Calculated properties

formula	symmetry	method	result
CaLa2B10O19	C2, #5	r²SCAN	ratio of bulk to shear moduli (K/G) 1.96; longitudinal sound velocity 7.31 km/s; sound velocity vT (shear mode) 4.03 km/s; average acoustic velocity 4.49 km/s; Debye temperature 613 K; minimal lattice thermal conductivity (k_min) 1.8 W m-1 K-1
Sc6Ir5	Immm	r²SCAN	stiffness coefficient c44 55.2 GPa; stiffness coefficient c55 67.1 GPa; stiffness coefficient c66 57.8 GPa